Calculated properties

At the DFT-r2SCAN level, Ru in P63/mmc (in shear on (11-20) along [0001], other stresses relaxed) (remark: past the first instability in r2SCAN) shows a distance between the Ru-Ru neighbours that the load stretches most (at 14% shear strain) of 2.837 Å, a distance between the Ru-Ru neighbours that the load stretches most (at 17.5% shear strain) of 2.903 Å, a distance between the Ru-Ru neighbours that the load stretches most (at 19.2% shear strain) of 2.940 Å and a distance between the Ru-Ru neighbours that the load stretches most (at 21% shear strain) of 2.981 Å.